First-principles data

| Compound | Space group | System | Method | Remark | Result |
|---|---|---|---|---|---|
| regular Si–O bond, near-interface, SiO₂ on 4H-SiC polar faces, model #3 | - | 0.2 Å into the amorphous SiO2 from interface 1, the Si face, (0001), of 4H-SiC against SiO2, total charge 0, reaction: Si-O + NH3 → Si-NH2 + H-O | RPBE | one path at one site in one model; the bonds that change differ from those named; not checked against measurements | E_a,fwd 1.86 eV; E_a,rev 1.12 eV; energy change of the reaction (products minus reactants) 0.74 eV |
| gaseous NiMe2(cod) | - | name: (1,5-cyclooctadiene)dimethylnickel | G0W0@ωB97X-D3(BJ)//ωB97X-D3(BJ) | not checked against measurements | BE of occupied level 13 (levels counted from the highest, degeneracies grouped) 12.8 eV; BE of occupied level 14 (levels counted from the highest, degeneracies grouped) 13.0 eV; BE of occupied level 15 (levels counted from the highest, degeneracies grouped) 13.4 eV; BE of occupied level 16 (levels counted from the highest, degeneracies grouped) 13.8 eV; BE of occupied level 17 (levels counted from the highest, degeneracies grouped) 14.4 eV; BE of occupied level 18 (levels counted from the highest, degeneracies grouped) 14.8 eV |
| rhombohedral Bi₂Te₃ | - | substitutional hydrogen on the tellurium site, on the 6c site with 3 Bi + 2 Te neighbours at a mean 3.36 Å, with the pure elements as reservoirs | rev-vdW-DF2 with HSE06 band edges | not checked against measurements | formation energy for E_F in the middle of the band gap 1.78 eV; ground-state defect charge for E_F − E_V = E_g/2 1 e |
| c-C5H5(a) → c-[CCHCHCHCH](a) + H(a) on Ni₂Al₃(101̄1) (Al-terminated) | - | - | RPBE//rev-vdW-DF2 | not checked against measurements | reaction energy E_rxn, non-interacting separate adsorbates -0.03 eV |
| Y-Nb co-doped m-HfO₂ (P21/c), 6.25 cat% Y and 6.25 cat% Nb | - | clamped to the polar phase's (001) plane at 0% biaxial strain, in its own lowest orientation, one quasi-random Hf28Y2Nb2O64 cell | DFT-r2SCAN | not checked against measurements | total energy relative to the ferroelectric orthorhombic (Pca2_1) film -44.9 meV per formula unit |
| AlSc | Pm3̄m | calcium diffusing by the vacancy mechanism, starting from Ca on Al's site and a vacancy of Al, whose lowest pair has Ca moved to Sc's site | optB86b-vdW on r²SCAN geometries | not checked against measurements; the whole cell distorts, so it may depend on the cell's size; an upper bound; activation energies built on it missed their lab check | 3D migration barrier 2.82 eV; highest saddle-point energy for solute jumps, relative to the most stable solute–vacancy pair 0.64 eV |
| the first transition state in the aqueous cleavage of the Si-O bond of Si(OH)3-OGe(OH)3 (a cluster model of SiGe's oxide) by H2PO4⁻ | - | 3 further explicit waters, etchant at 1 mol/L, associative path; at this point: Si-O forms | ωB97M-V/SMD//B3LYP-D4 | - | Wiberg index of the scissile Si–O bond to the leaving group 0.70; intrinsic atomic orbital partial charge on the central silicon atom 1.90 e; charge of the departing O atom in the intrinsic atomic orbital basis -0.98 e; Wiberg bond index (WBI) for the incipient Si–O bond 0.26 |
| the reaction Sc(cyclo[C(CH2)CHCHCHCH])(MeCp)* → Sc(MeCp)* + cyclo[C(CH2)CHCHCHCH]* on Sc/Si-terminated ScSi(010) (axes c < a < b) | - | - | harmonic transition-state theory on rev-vdW-DF2 | this method missed its lab check on barriers; DFT didn't follow the whole path | log10 k_f(200 °C) in s⁻¹ -2.7; log10 k_f(300 °C) in s⁻¹ 0.2; log10 k_f(400 °C) in s⁻¹ 2.3; log10 of the reverse rate coefficient in s⁻¹ per surface site at 300 °C, for unit coverages of the reacting species 6.4 |
| the reaction CHCCHC* → CCHC* + CH* on Ir(111) precovered with 5.8 O per nm² | - | 1.03 nm² cell | RPBE//rev-vdW-DF2 | the barrier may be too high, as the path starts above the reactants' lowest state; the layer rearranges into a higher form than its reference, and a lower one may exist | activation energy from the adsorbed reactant 1.68 eV; transition-state energy relative to the separately adsorbed products 1.56 eV |
| Zn₃MgSe₄ | P4̄3m | substitutional bromine on the selenium site, an ordered alloy, in the growth that favours it most, with chemical potentials relative to the elements of -1.95 eV for Br and -1.7 eV for Se | r²SCAN with HSE06 band edges | not checked against measurements | E_f(q = +1, E_F = E_VBM) -0.98 eV; formation energy for E_F in the middle of the band gap 0.34 eV |
| third transition structure of water cleaving the Si-O bond of Si(OH)₂F-OSi(OH)₃ (SiO₂ cluster model) in aqueous solution | - | 4 further explicit waters, in pure water, associative path; at this point: H transfer | B3LYP-D4/C-PCM | - | Si(central)–O(leaving) bond length 1.819 Å; abs(ν_imag) 522 1/cm |
| C at an interstitial site near the interface between (0001)-oriented 4H-SiC and its Al₂O₃ overlayer | - | 2.8 Å into the amorphous Al2O3 from interface 1, the Si face, (0001), of 4H-SiC against Al2O3, bonded to 1 Al + 2 O at charge +2, bonded to 2 Al + 1 H + 1 O at charge -2 | DFT-HSE06 | one site in one model | net spin magnetic moment in charge state +1 1 Bohr magnetons; nearest-neighbor distance of the C atom, to O, charge state +1 1.383 Å; q_IAO(C), charge state +1 -0.02 e; Hirshfeld spin moment of the C atom carrying the most spin, charge state +1 0.56 Bohr magnetons |
| monoclinic (P21/c) HfO2 with Ba on 6.25% of the cation sites and Nb on 12.5% of the cation sites | - | stress-free, one quasi-random Hf26Nb4Ba2O64 cell | r²SCAN+rVV10 | not checked against measurements | calculated bandgap (counting any defect levels) 2.96 eV |
| reaction Ni(acac)2(g) + CH3CH2OH(g) → Ni(s) + 2 Hacac(g) + CH2CHOH(g) | - | Hacac: acetylacetone (enol), acac: acetylacetonate | optB88-vdW//rev-vdW-DF2 | this method missed its lab check, putting depositions too far uphill | electronic energy change of the reaction, ΔE 0.93 eV; thermodynamic driving force as ΔG of reaction at 200 °C, each gas at 1 bar -0.09 eV; thermodynamic driving force as ΔG of reaction at 300 °C, each gas at 1 bar -0.27 eV; thermodynamic driving force as ΔG of reaction at 400 °C, each gas at 1 bar -0.45 eV |
| amorphous In-Zn oxide (In:Zn = 1:2) | - | Zn atom (bonded to 5 O at 2.03 to 2.25 Å), defect-free, quenched sample 4 | DFT-r2SCAN | such values missed their lab check; a learned potential made the glass | nuclear quadrupole coupling constant C_Q of ⁶⁷Zn -12.7 MHz; asymmetry parameter of the nuclear quadrupole interaction 0.50 |
| substitutional Co on the Sc sublattice at the Σ11 (113)[11̄0] symmetric tilt boundary in L12 Al₃Sc | - | 1.81 solute atoms per nm² | r²SCAN + Landauer transport | this method missed its lab check on pure metals' clean boundaries; the functionals differ widely on the added resistance; what a magnetic solute adds depends strongly on the functional; the functionals differ on the solute's moment; may not be converged | spin-up specific resistance 3.18 fΩ m²; AR_↓ 3.51 fΩ m² |
| ZrSi₂ | Cmcm | niobium diffusing by the vacancy mechanism, on Zr's site, paired with a vacancy of Zr, axes c < a < b, rich limits set by the pure elements or spontaneous vacancies, ignoring other compounds | RPBE on r²SCAN geometries | the same calculation in r2SCAN missed its lab check; diffusion in real samples may be far faster | activation energy of diffusion with equilibrium vacancies, Zr-rich 7.84 eV; activation energy of diffusion with equilibrium vacancies, Si-rich 6.19 eV |
| wurtzite GaN | P63mc | Al on Ga's site next to Al on Ga's site, charge 0, atom: Al with 4 N at 1.89 to 1.90 Å, part of the defect | r²SCAN ΔSCF | such values missed their lab check, which had only other elements | Al 2p BE shift referenced to the aluminum-on-gallium defect with charge 0 0.03 eV; initial-state contribution to the Al 2p core-level shift relative to substitutional Al on the Ga site in charge state 0 0.03 eV; final-state contribution to the Al 2p core-level shift relative to Al on the Ga site in charge state 0 0.00 eV |
| a free-standing (101) film of 6 cation layers cut from tetragonal (P42/nmc) HfO2 | - | indexed on a 3.6 × 3.6 × 5.2 Å cell, with 2 H2O taken up on each face, doped with 2 La for Hf and 1 O vacancy per 45 Å² cell, dopants in the middle layers | PBEsol on r²SCAN+rVV10 geometries | not checked against measurements; the doped film is only metastable; sensitive to the arrangement of H; its sign can depend on which middle layer the dopants took | doping-induced change in the work function difference between faces (initially higher vacuum-level face minus initially lower) -0.58 eV |
| layered hexagonal (held flat) GaN with Ca on 8.33% of the cation sites and Zr on 8.33% of the cation sites | - | clamped to the wurtzite phase's (0001) plane at -2% biaxial strain, one quasi-random Ga40Ca4Zr4N48 cell | DFT-r2SCAN | the same calculation in HSE06 missed its lab check | calculated bandgap (counting any defect levels) 1.85 eV |
| bare bixbyite Sc₂O₃(111) surface | - | reaction Sc(CH3COO)2* + CH3COOH(g) → Sc(CH3COO)3* + H* (on O) at a top Sc atom (originally bonded to 5 O), 1.67 nm² cell | RPBE//r²SCAN+rVV10 | not checked against measurements; a state may be metastable | energy change on ligand uptake -0.47 eV |
| IrO₂ | P4₂/mnm | silicon interstitial defect | PBEsol on r²SCAN geometries | not checked against measurements | E_sol(Si) vs. bulk Si 1.05 eV |
| AlN(0001) with three F for every four top Al atoms | - | recoil ejection of F from the surface, kick along the outward normal to the F atom, which has 1 F-Al bond to the surface and is outermost, 1.00 nm² cell at 0 K, one trajectory after a recoil of 8.022 eV | r²SCAN molecular dynamics | the fragment may still share charge with the slab where its flight was stopped | backward pull on the F atom 6.18 fs into the trajectory 3.80 eV/Å; backward pull on the F atom 13.32 fs into the trajectory 3.01 eV/Å; backward pull on the F atom 20.29 fs into the trajectory 2.26 eV/Å; backward pull on the F atom 30.09 fs into the trajectory 1.46 eV/Å; backward pull on the F atom 41.41 fs into the trajectory 0.71 eV/Å |
| TaN | P6̄2m | zirconium diffusing by the vacancy mechanism, on Ta's site, paired with a vacancy of Ta | optB86b-vdW on r²SCAN geometries | not checked against measurements; activation energies built on it missed their lab check | migration energy in the (001) plane 3.57 eV; E_m (3D), upper bound 4.05 eV; highest saddle-point energy for solute jumps, relative to the most stable solute–vacancy pair 2.75 eV |
| Ge | - | iridium on a lattice site, charge -1, no free-carrier scattering | r²SCAN + T-matrix and Boltzmann transport | this method missed its lab check on dopants that give free carriers; rough, as its electronic state depends on the k-points | defect concentration at which κ_latt(300 K) is 10% below its defect-free value 1.1e+18 cm⁻³; defect concentration at which κ_latt(300 K) is 50% below its defect-free value 3.4e+19 cm⁻³ |
| amorphous In-Ga oxide (In:Ga = 1:2) | - | O atom (bonded to 3 Ga; 3.16 Å from the defect) at interstitial H (charge +1; as a hydroxyl; nearest metals Ga at 2.5 Å, Ga at 2.7 Å, Ga at 2.7 Å, In at 2.7 Å and Ga at 3.3 Å) | HSE06 on r²SCAN geometries | such values missed their lab check; a learned potential made the glass | C_Q (e²qQ/h) of ¹⁷O 6.71 MHz |
| Mn-doped Σ9 (114)[11̄0] symmetric tilt grain boundary in fcc Cu | - | substituting for Cu, 0.92 solute atoms per nm² | r²SCAN + Landauer transport | this method missed its lab check on pure metals' clean boundaries; a lower structure may exist; what a magnetic solute adds depends strongly on the functional; may not be converged | change in specific resistance relative to the clean grain boundary 0.025 fΩ m²; RA 0.143 fΩ m²; average reflection probability R 13.9 %; Landauer conductance per unit cross-sectional area 0.9749 ×10¹⁵ S/m² |
| amorphous oxide with a metal composition of In:Ga:Zn = 3:1:1 | - | H atom (neighbours Ga at 1.79 Å (which has 4 O), In at 1.80 Å (4 O); nearest O at 2.50 and 2.55 Å) at an O vacancy with one H 2.1 Å away (charge -1; as H on metal; the missing O was bonded to 1 In and 3 Zn; the metals nearest to the vacant site are Zn at 1.6 Å, Zn at 1.9 Å, In at 2.0 Å, Zn at 2.7 Å and Zn at 3.3 Å) | DFT-r2SCAN | such values missed their lab check, which had only other elements; a learned potential made the glass; it may ionize in a larger cell; metals trap two of the electrons, and in HSE06 such forms are almost never as stable as charge +1 | ²H quadrupolar coupling constant (C_Q) 0.072 MHz; asymmetry parameter of the nuclear quadrupole interaction 0.17 |
| monoclinic ZrO₂ | P2₁/c | substitutional magnesium on the zirconium site next to an oxygen monovacancy, charge -2, on the O site with 4 Zr at 2.15 to 2.27 Å, atom: Mg with 6 O at 2.02 to 2.43 Å, part of the defect | DFT-r2SCAN | the vacancy's electrons may be shared out unevenly | QTAIM atomic charge of Mg in the ground state 1.70 e |
| TaB₂ | P6/mmm | sodium interstitial defect | DFT-r2SCAN | not checked against measurements; the ideal crystal is unstable in this method; it pushes an atom of B off its site | E_sol(Na) vs. bulk Na 11.59 eV |
| O vacancy near the interfaces of HfO₂ over SiO₂ on Si(110) | - | 0.8 Å into the amorphous SiO2 from interface 1, the upper (110) face of Si against SiO2, at a site bonded to 2 Si | DFT-HSE06 | one site in one model; shallow levels aren't counted | energetically favored charge state with E_F at the VBM of silicon 1 e; stable charge state at the Si CBM 0.00 e |
| Ti_Si substitutional defect near the interface of HfO₂/SiO₂-capped Si₀.₇₅Ge₀.₂₅(001) strained to Si | - | 3.2 Å into the Si0.75Ge0.25 from interface 1, the upper (001) face of Si0.75Ge0.25 against SiO2 | DFT-HSE06 | one site in one model; shallow levels aren't counted | stable defect charge at E_F − E_V = 0, with E_V that of Si₀.₇₅Ge₀.₂₅ 0.00 e; stable charge q at the Si₀.₇₅Ge₀.₂₅ conduction-band edge Fermi level position -1 e |